Calculated properties

Within r2SCAN, rock-salt CaSe (Fm-3m) (+0.5% uniaxial strain along [111]) is found to have an energy relative to the unstrained cell of 0.132 meV/atom and a uniaxial stress, positive in tension of 0.375 GPa. Within BEEF-vdW, ordered Ga1.5Al0.5Se0.5Te1.5S (Cm) is found to have a density of states within about 0.4 eV of the Fermi level of 0.087 states/eV per atom. Within PBE0+SOC, Ca3F2Sn (Cmcm) (+1.6% biaxial strain parallel to (001)) is found to have a computed band gap of 2.1 eV. Within PBEsol, Ag2LaPd4 (I4/mmm) is found to have a bulk modulus of 134 GPa. Within r2SCAN-L, white tin (tin) (under uniaxial strain of +3% in the [110] direction) is found to have a density of states within about 0.2 eV of the Fermi level of 0.486 states/eV per atom and a mean Fermi velocity of 12.47 10⁵ m/s. IrRuSnTi (I-4m2) was studied in HSE06 (remark: without LO-TO splitting), where its highest zone-center phonon equals 254 cm-1. PtSb2Zr6 (P-62m) was studied in SevenNet-l3i5 (machine-learned potential), where its volume equals 22 Å³/atom. Within HSE06, Ni2RuZn3 (P4/mmm) is found to have a computed band gap of 0.0 eV.